Computed values

## orthorhombic Hf₆NbZn₅ (Immm)
r2SCAN meta-GGA results
states at Fermi level with spin-orbit coupling: 0.79 per eV per atom
cohesive energy with spin-orbit coupling: 4.35 eV/atom

## monoclinic GaHf₂Ir (P2₁/m)
r2SCAN meta-GGA results
states at Fermi level with spin-orbit coupling: 0.35 per eV per atom

## tetragonal In₃Pd₄SnSr₂ (P-4m2)
r2SCAN meta-GGA results
states at Fermi level with spin-orbit coupling: 0.45 per eV per atom

## Mg2Pd5Au (I4/mmm)
r2SCAN meta-GGA results
states at Fermi level with spin-orbit coupling: 0.80 per eV per atom

## Ru4InSb12 (Im-3)
r2SCAN meta-GGA results
states at Fermi level with spin-orbit coupling: 0.74 per eV per atom

## tetragonal CHf₂Ni₂Rh₄ (I4/mmm)
r2SCAN meta-GGA results
states at Fermi level with spin-orbit coupling: 0.02 per eV per atom
cohesive energy with spin-orbit coupling: 6.20 eV/atom

## monoclinic Cr₄PbS₈ (C2/m)
r2SCAN meta-GGA results
states at Fermi level with spin-orbit coupling: 0.27 per eV per atom

## TaFeB4 (P6/mmm)
r2SCAN meta-GGA results
states at Fermi level with spin-orbit coupling: 0.20 per eV per atom
cohesive energy with spin-orbit coupling: 6.50 eV/atom

## TiSiSb (P4/nmm)
r2SCAN meta-GGA results
states at Fermi level with spin-orbit coupling: 0.43 per eV per atom

## orthorhombic MnPa₂S₅ (Pbam)
r2SCAN meta-GGA results
states at Fermi level with spin-orbit coupling: 0.17 per eV per atom

## HfSn2 (Fddd)
r2SCAN meta-GGA results
states at Fermi level with spin-orbit coupling: 0.34 per eV per atom

## tetragonal Ba₂CuPd₃Sn₄ (P-4m2)
r2SCAN meta-GGA results
states at Fermi level with spin-orbit coupling: 0.50 per eV per atom

## Ti2MnIr (Fm-3m)
r2SCAN meta-GGA results
states at Fermi level with spin-orbit coupling: 0.15 per eV per atom
cohesive energy with spin-orbit coupling: 5.41 eV/atom

## tetragonal SnV₇ (I4/mmm)
r2SCAN meta-GGA results
states at Fermi level with spin-orbit coupling: 0.94 per eV per atom

## MgPdTe (F-43m)
r2SCAN meta-GGA results
states at Fermi level with spin-orbit coupling: 0.04 per eV per atom

## Sr5Sn2Bi2 (Cmce)
r2SCAN+rVV10 results
states at Fermi level with spin-orbit coupling: 0.36 per eV per atom